First-principles data

HSE06 ΔSCF on r²SCAN geometries run on 4H-silicon carbide, Ti-F pair (Ti_Si–F_i), 4H polytype, charge +1, on the Si site with 4 C at 1.88 to 1.89 Å, atom: C with 1 F at 1.45 Å and 3 Si at 1.87 Å, 1.4 Å from the defect (remark: such values missed their lab check) finished: core-level C 1s binding-energy shift (relative to the same site in the perfect crystal) = 2.64 eV, core-level C 1s binding-energy shift (relative to the mean over C's sites in the perfect crystal) = 2.67 eV
DFT (PBEsol) run on amorphous InGaZnO4 with 6.9 OH/nm², band of the O-H stretch of hydrogen-bonded OH bonded to two Zn (one mode per cell) at the reacting site before the step O-H* + O-WF5* → (O)2WF4* + HF (earlier: WF6 binds at O-H and loses F as HF), simulation cell of 1.2 nm² (remark: such values missed their lab check in r2SCAN+rVV10; one small patch, and a learned potential made the glass) finished: harmonic wavenumber = 3525 cm-1
ωB97X-D3(BJ) run on gaseous Sc(OH)(OiPr)2⁻, doublet, anion of: hydroxodiisopropoxoscandium finished: Hirshfeld charge on the Sc atom = 0.16 e, Hirshfeld charge on the hydroxo ligand = -0.36 e, Hirshfeld charge on each isopropoxo ligand = -0.41 e, Hirshfeld spin population on the Sc atom = 0.92, Hirshfeld spin population on the hydroxo ligand = 0.02, Hirshfeld spin population on each isopropoxo ligand = 0.03
HSEsol run on wurtzite GaN (P63mc), Ca on Ga's site next to Si on Ga's site, in its lowest form at each charge (remark: not checked against measurements) finished: lowest principal value of the elastic dipole (positive if it expands the crystal) (charge +1, Fermi level at the valence band top) = 2.1 eV, middle principal value of the elastic dipole (positive if it expands the crystal) (charge +1, Fermi level at the valence band top) = 7.9 eV, highest principal value of the elastic dipole (positive if it expands the crystal) (charge +1, Fermi level at the valence band top) = 12.1 eV
HISS run on zinc-blende gallium phosphide, Cl on the P site (ClP), total magnetic moment 1 μB for q = +1 and 0 μB for q = 0 (remark: one charge is never the lowest (negative U); this method missed its lab check) finished: transition level above valence band (+1/0) = 1.78 eV, transition level below conduction band (+1/0) = 0.76 eV
RPBE at r²SCAN's lattice run on zinc-blende gallium arsenide, vacancy-H pair (V_As–H_i), charge 0, Cs symmetry, local vibrational mode: the highest of 3, mainly a stretch of Ga-H (remark: the cell may be too small) finished: harmonic wavenumber (64-site cell, one k-point) = 1797 cm-1
PBEsol on r²SCAN geometries run on W2C (ditungsten carbide) (P-31m), vacancy-assisted Ta migration, substitutional on the W site, paired with V_W (remark: the same calculation in r2SCAN missed its lab check) finished: activation energy of diffusion at a fixed vacancy concentration = 3.09 eV
r²SCAN+rVV10 run on β-Si3N4(0001) with 6.0 NH2 and 6.0 NH per nm², reaction N-H* + SiMe(OMe)3 → N-SiMe(OMe)2* + MeOH (first ligand exchange), 1.50 nm² cell (remark: not checked against measurements) finished: adsorption energy before reaction (negative if bound) = -0.69 eV, reaction energy (from the separated reactants to the separated products) = -0.04 eV, reaction energy (from the separated reactants to the adsorbed products, before desorption) = -0.25 eV, desorption energy of the gaseous product = 0.21 eV
rev-vdW-DF2 run on the reaction Ti(C6H6)2* → Ti(cyclo[CCHCHCHCHCH])(C6H6)* + H* on Si-terminated C54-TiSi2(111) precovered with 5.5 I per nm², 1.82 nm² cell (remark: this method missed its lab check on clean surfaces' barriers; the barrier may be too low, as DFT didn't follow the whole path) finished: activation barrier from the adsorbed reactant = 0.88 eV
LAK with a full core hole on r²SCAN geometries run on amorphous In-Ga-O with In:Ga = 2:1, O atom (neighbours In at 2.11 Å (which has 6 O), In at 2.13 Å (5 O), In at 2.23 Å (5 O), In at 2.25 Å (6 O)), quenched structure 5, no defects, broadening of 1 eV, energy axis shifted so the ZnO peak matches experiment (remark: not checked against measurements; a learned potential made the glass) finished: peak cross-section of the O K-edge absorption (1st of 2 peaks) = 1.08 Mb, peak cross-section of the O K-edge absorption (2nd of 2 peaks) = 0.70 Mb
r2SCAN meta-GGA run on magnesium-doped HfO2 in the polar Pca2_1 phase, Mg on 6.25% of cation sites with compensating V_O on 3.12% of O sites, (111) thin film, in-plane biaxial strain 0%, one Hf30Mg2O62 quasirandom supercell, homogeneous ferroelectric switching with the path passing through the tetragonal polymorph (remark: the same calculation in r2SCAN+rVV10 missed its lab check; the tetragonal structure is distorted; real films switch at far lower fields) finished: intrinsic coercive field from the path's steepest slope (forward) = 14.5 MV/cm, intrinsic coercive field from the path's steepest slope (backward) = 12.5 MV/cm
rev-vdW-DF2 run on In_2 on clean InP(110), lowest-energy isomer identified, without surface reaction (remark: the same calculation in r2SCAN+rVV10 missed its lab check; the flat form isn't level) finished: binding energy per atom against isolated adatoms (positive if bound) = 0.11 eV, energy to detach one atom as an isolated adatom = 0.21 eV, binding energy per atom against free atoms (positive if bound) = 2.08 eV